rev-vdW-DF2 gives CCHCHCCHC adsorbed on Rh(111) with an N precoverage of 4.0 nm⁻² (cell cross-section 1.01 nm^2) (remark: the layer rearranges into a higher form than its reference, and a lower one may exist) a smallest bond length between C of the adsorbate and Rh of the surface of 1.94 Å, a longest carbon-carbon bond length in the adsorbate of 1.47 Å and a r_max(C–H), adsorbate-internal bonds of 1.10 Å.